Simulation summary

hydroxylated monoclinic HfO2(001), with 7.6 bridging OH per nm², then modified (added HCl: 7.6 per nm²), recoil ejection of HCl from the surface, kick along the outward normal to the group HCl as a whole, which has no covalent bonds to the surface and whose Cl is outermost, 1.06 nm² cell at 0 K by DFT-r2SCAN (remark: not checked against measurements) → frozen-atom removal energy (to take neutral HCl far away with every atom frozen) 0.40 eV
(10-10) surface of β-Si3N4 terminated by NH2 (4.5 nm⁻²) and NH (4.5 nm⁻²), etch step (*N)3Si(NH2) + HCl(g) → (*N)2SiCl(NH2) + *NH (HCl breaking the Si-N back bond), computational cell spanning 1.32 nm² in the surface plane by HSE06-D3(BJ)//r2SCAN+rVV10 → calculated gap of the thin slab with its surface states (before the step) 4.67 eV, highest occupied level of the slab (before the step, relative to vacuum) -5.52 eV, lowest unoccupied level of the slab (before the step, relative to vacuum) -0.85 eV, calculated gap of the thin slab with its surface states (with the products adsorbed) 4.45 eV